1. bare Mo(110), surface Mo atom (bonded to H and 10 Mo; level with the adsorbate-free surface's top heavy atom; one of 3 alike) beside reacted HI (split into I (on Mo) and H (on Mo)), coverage 0.89 per nm²: r2SCAN ΔSCF on r2SCAN+rVV10 geometries (remark: its lab check passed, but had no case like this; other products may be lower) binding energy Eb of the molybdenum 3d5/2 level with respect to the Fermi energy after calibration to one experimental line 227.75 eV, Mo 3d5/2 core-level shift with respect to the substrate line -0.15 eV, initial-state contribution to the Mo 3d5/2 core-level shift relative to the substrate peak -0.01 eV, Mo 3d5/2 final-state shift vs. the substrate line -0.14 eV